Calculated properties

PbB2O3F2 (space group P31m) / r²SCAN / coherence fraction κ_C/(κ_P + κ_C) at room temperature from r2SCAN BTE calculations: 2 % / lattice thermal conductivity anisotropy ratio κ_max/κ_min at room temperature (BTE, r2SCAN): 2.73 / smallest eigenvalue of the κ_L tensor at room temperature (r2SCAN-BTE): 4.29 W/(m·K) / average frequency-normalised phonon linewidth at room temperature (Boltzmann transport, r2SCAN): 1.2 % / lattice contribution to the thermal conductivity at room temperature, maximized over direction (Boltzmann equation, r2SCAN functional): 11.69 W/(m·K) / phonon mean free path at which the normalized cumulative κ_L reaches 0.5 (BTE with r2SCAN, T = 300 K): 57.0 nm
C49 HfSi2 / r2SCAN with the coupling to phonons / r2SCAN Sommerfeld coefficient: 1.90 mJ/(mol K²)
SrRuH8 (space group Pmmn) / r2SCAN+rVV10 / volume per atom: 8.9 Å³ per atom
SrAg2Si2 (space group I4/mmm) / isotropic Eliashberg theory in PBEsol / superconducting critical temperature T_c from the isotropic Eliashberg equations: 0.0 K